Computed values

Formula, Symmetry, Case, Theory, Result
kotulskite (palladium monotelluride), -, (0001) slab, RPBE, adsorption energy of O by RPBE 1.92 eV; adsorption energy of OH by RPBE 0.92 eV; adsorption energy of O less that of OH by RPBE 1.00 eV
Nb2N (niobium subnitride), "P-3m1, #164", -, r²SCAN, net moment 0.00 μB per atom
HfTi2VO6, "R3, #146", -, r²SCAN, shear modulus 56 GPa; Young's modulus 154 GPa
SrCa2SnTe4, Fmm2, -, r²SCAN, energy above competing phases 26 meV/atom